Simulation summary

formula & symmetry & method & highest phonon frequency [cm-1] & highest longitudinal phonon frequency at gamma [cm-1] & mean phonon frequency [cm-1] & Debye temperature of the mean phonon frequency [K] & widest phonon gap [cm-1] & zero point energy [meV/atom] \\
\hline
CaCrO4 & I41/amd & DFT-r2SCAN & 1025 & 1025 & 403 & 773 & 408 & 74.9 \\
monoclinic InSb2S4Cl & C2/m & r2SCAN+rVV10 & 349 & 347 & 175 & 335 & 0 & 32.5 \\